DFT results

HSE06 gives the Zr(Ca) defect in monoclinic BaSrCa2Pt (space group P2/m) (1/12 substitution) (remark: doubtful: it includes the strain energy of another functional's geometry) a substitution energy of 1.35 eV.
r2SCAN predicts that the In(Hg) defect (site 1 of 3) in orthorhombic Hg5O4Br2 (space group Ibam) (1/20 substitution) (remark: doubtful: two programs disagree under PBEsol) has a substitution energy of -2.56 eV.
HSE06 gives the Li(Al) defect (site 1 of 3) in orthorhombic MnAl6 (1/24 substitution) a substitution energy of 0.56 eV.
MACE-MPA-0+D3(BJ) (machine-learned potential) gives the Cl(S) defect in hexagonal SnSSe (space group P6_3mc) (1/8 substitution) a substitution energy of -0.61 eV.
HSE06 gives the Pd(Ti) defect in corundum-type dititanium trioxide (1/16 substitution) (remark: doubtful: it includes the strain energy of another functional's geometry) a substitution energy of 5.41 eV.
PBEsol gives the Hf(Zr) defect in tetragonal Zr2WGe2 (space group P4/mbm) (1/12 substitution) a substitution energy of 0.20 eV.
optB88-vdW predicts that the Pb(Ga) defect in tetragonal RhPtGa4 (space group P4/mmm) (1/16 substitution) (remark: doubtful: it includes the strain energy of another functional's geometry) has a substitution energy of 1.41 eV.
LDA predicts that the Ag(Sb) defect in trigonal ordered Hf2BiSb0.5P0.5 (space group P-3m1) (1/4 substitution) (remark: doubtful: it includes the strain energy of another functional's geometry) has a substitution energy of 2.02 eV.
HSE06 gives the Mo(Sc) defect in delafossite ScCuO2 (space group R-3m) (1/7 substitution) (remark: doubtful: it includes the strain energy of another functional's geometry) a substitution energy of 5.30 eV.
PET-OMat-S (machine-learned potential) gives Ru substituting for Nb (5-fold site) in Ba2Nb5O9 (space group P4/mmm) (1 in 10) a substitution energy of 2.92 eV.
PBEsol predicts that the Bi(Ru) defect in tetragonal Ru2Al3 (space group I4/mmm) (1/10 substitution) has a substitution energy of 4.03 eV.
BEEF-vdW predicts that the Cd(Cu) defect in tetragonal LuCu2O4 (space group I4_1/a) (1/8 substitution) (remark: doubtful: it includes the strain energy of another functional's geometry) has a substitution energy of -0.17 eV.
HSE06 gives the P(As) defect in triclinic Pd3As (space group P1) (1/8 substitution) a substitution energy of -0.27 eV.
r2SCAN predicts that the Sn(Ga) defect in tetragonal ordered In0.2Ga0.4Al0.4P (space group I-4m2) (1/6 substitution) has a substitution energy of 2.02 eV.
PET-OMAD-S (machine-learned potential) gives the Nb(Ti) defect in tetragonal ordered TiIn0.5Al0.5 (space group P4/mmm) (1/16 substitution) a substitution energy of 0.28 eV.
r²SCAN+rVV10 gives Ga substituting for Sn in TaFe2Sn (space group Fm-3m) (1 in 8) (remark: not the ground state) a substitution energy of -0.33 eV.